First-principles data

Task: estimate the harmonic transition-state theory on rev-vdW-DF2 result for *SiCl$_4$ → *SiCl$_3$ + *Cl over Mo(111) (remark: this method missed its lab check on barriers; it probably has a faster way to split; no saddle, as the path falls straight to the products; a reactant or product has no intact minimum; further bonds break past the saddle).
Answer: 300 °C reverse rate constant per site at unit coverages, log10(k/s⁻¹) 2.2

Task: estimate the harmonic transition-state theory on RPBE//rev-vdW-DF2 result for the reaction Ru(CH2CHCH2)2(cod)* → Ru(CH2CHCH2)(cod)* + CH2CHCH2* on Ru(0001) (cod: 1,5-cyclooctadiene) (remark: it probably has a faster way to split; only an estimate, as no saddle converged).
Answer: 300 °C reverse rate constant per site at unit coverages, log10(k/s⁻¹) -3.7 and base-10 logarithm of the reactive sticking coefficient at 300 °C -11.2